Computed values

Formula; Space group; Case; Theory; Remark; Result
monoclinic gallia; -; bismuth incorporated on the gallium sublattice, Ga site type: 6 × O at mean 2.00 Å, spin polarization 1 μB at q = +1 and 0 μB at q = 0; DFT (r2SCAN); this method missed its lab check; "donor level (+/0) above Ev 1.30 eV; donor level (+/0) below Ec 1.72 eV"
bare Co(0001); -; "surface Co atom (bonded to 9 Co, and to C and O of the adsorbate; 0.1 Å above the adsorbate-free surface's top heavy atom) beside intact adsorbed butanal, coverage 1.19 per nm²"; r2SCAN on r2SCAN+rVV10 geometries; -; "ground-state q_Bader(Co) 0.11 e; atoms-in-molecules (AIM) charge on Co with the core vacancy present and its charge counted 0.00 e; site-resolved Co spin moment in the electronic ground state 1.49 μ_B; Co atomic spin moment (core-hole state) 0.29 μ_B"
reaction Ni(iPr-dad)2(g) + 2 (CH3)3CNH2(g) → Ni(s) + 6 CH3CH(CH3)NCH2(g); -; iPr-dad: 1,4-diisopropyl-1,4-diazabutadiene; RPBE//rev-vdW-DF2; this method missed its lab check, putting depositions too far uphill; "reaction energy (electronic) 2.31 eV; ΔG_rxn (200 °C, each gas at 1 bar) -0.88 eV; ΔG_rxn (300 °C, each gas at 1 bar) -1.47 eV; ΔG_rxn (400 °C, each gas at 1 bar) -2.05 eV"
a 2-atom Sb cluster on TiN(111), with a full layer of NH in the places of the next N; -; lowest form found, unreacted with the surface; RPBE; "the same calculation in r2SCAN+rVV10 missed its lab check; the intact adatom is only metastable; an idealized termination"; "binding energy per atom relative to isolated adatoms (positive = bound) 1.35 eV; energy required to detach a single atom from the cluster onto the bare surface as an isolated adatom 2.69 eV"
*CH2C(O)CHC(CH)O → *CHC(O)CHC(CH)O + *H over Ir(100); -; -; rev-vdW-DF2; this method missed its lab check; intrinsic activation energy of the surface step, from the adsorbed reactant 0.56 eV
orthorhombic Si2N2O (disilicon dinitride oxide); Cmc21, orthorhombic; manganese incorporated on the silicon sublattice, charge -2, spin 5/2, about C1 symmetry, nucleus: Si with 1 O at 1.64 Å and 3 N at 1.64 to 1.75 Å, 3.21 Å from the atom with the most spin; PBEsol on HSE06 geometries; the isotropic part lacks core polarization; "isotropic hyperfine constant a(²⁹Si) -4.64 MHz; b(²⁹Si) (A∥ = a + 2b) -0.41 MHz"
gaseous Pt(CH3CH2O)(CH3)2Cp; -; -; ωB97X-D3(BJ); -; net dipole moment 3.37 D
hydroxylated monoclinic HfO2(001), with 7.6 bridging OH per nm²; -; reaction O-H* + AlEt3 → O-AlEt2* + C2H6 (first ligand exchange), computational cell spanning 1.06 nm^2; r2SCAN+rVV10; -; "vacuum-referenced highest occupied level of the reacted slab once any volatile product has desorbed -6.03 eV; vacuum-referenced LUMO level of the slab after the step and desorption of any gaseous product -2.29 eV; Δμ⊥ per cell after the step vs. the surface before it (positive outward, any gas product removed) 0.02 e Å"